DFT results

According to HISS, a (110) slab of Ba2CaRuO6 in Fm-3m, no. 225 (5.9 Å thick film) (remark: not the ground state) has a net moment of 0.20 μB/atom. At the r2SCAN level, a (10-10)-oriented slab of MgIr2Sn2 (ca. 12 Å thick, in the ordered crystal's own setting, outermost Ir sites occupied by Co) shows a net moment of 0.21 μB/atom. At the HSE06 level, the (001) surface of CaMnF6 in Fm-3m (4.0 Å film) shows a net moment of 0.38 μB/atom. At the HISS level, a (010) slab of Zr6FeCo5 in Cmmm, no. 65 (6.7 Å thick film) shows a net moment of 0.42 μB/atom. According to HSEsol, a (100) slab of Ta3Nb2Fe in Cmmm, no. 65 (9.0 Å thick film) has a net moment of 0.27 μB/atom. At the PBEsol level, a (100) slab of triclinic CuWO4 (13.9 Å thick film) (remark: not the ground state) shows a net moment of 0.04 μB/atom. At the HISS level, a (001) slab of FeCo4Ni4 in I4/mmm, no. 139 (6.9 Å thick film) (remark: doubtful: the run may have ended in a false, metastable or unconverged electronic or spin state) shows a net moment of 1.61 μB/atom. According to LDA, Rb2MnHgCl6 in Fm-3m, no. 225 (remark: not the ground state) has a net moment of 0.50 μB/atom. According to PBEsol+SOC, a (101) slab of NdZnAsO in P4/nmm, no. 129 (3.6 Å thick film) has a net moment of 0.74 μB/atom. According to r2SCAN, Co2Ru4Ge2Si in Amm2 has a net moment of 0.64 μB/atom. According to LDA, Mn2Fe4MgZnN2 in I4/mmm, no. 139 has a net moment of 0.87 μB/atom. According to LDA, CoNiPt2 in P4/mmm has a net moment of 0.84 μB/atom. At the rev-vdW-DF2 level, a (001)-oriented slab of MoIrAl (approximately 11 Å in thickness, {10-10}-oriented in the parent hexagonal frame, ruthenium in place of the outermost aluminum) shows a net moment of 0.07 μB/atom. According to PBEsol, VF3 in Pnma, no. 62 has a net moment of 0.50 μB/atom. At the rSCAN level, Ba2CrNbO6 in Fm-3m, no. 225 (remark: not the ground state) shows a net moment of 0.30 μB/atom. According to HSE06, Mn4AlC2As in P-6m2, no. 187 has a net moment of 1.27 μB/atom. According to r2SCAN, VMnRuCo in F-43m has a net moment of 1.24 μB/atom. At the WC level, MoCr3Rh4 in I4/mmm, no. 139 (remark: not the ground state) shows a net moment of 0.07 μB/atom. According to PBEsol, the (11-20) surface of CoPd3Ni3 in R3m (3.9 Å film) has a net moment of 0.77 μB/atom. At the HSE06 level, a (001)-oriented slab of BaY3Ru (ca. 13 Å thick, in the ordered crystal's own setting, outermost Ba sites occupied by Sr) shows a net moment of 0.12 μB/atom. At the PBEsol level, Co2IrPtAl12 in Pm, no. 6 shows a net moment of 0.12 μB/atom. According to r2SCAN+rVV10, a (101) slab of Co2Cu5 in I4/mmm, no. 139 (10.0 Å thick film) has a net moment of 0.54 μB/atom. According to LDA, FeSbTe in Pnma, no. 62 (remark: not the ground state) has a net moment of 0.63 μB/atom. At the r2SCAN level, Co2Pt3NiAu2 in P-1, no. 2 shows a net moment of 0.69 μB/atom.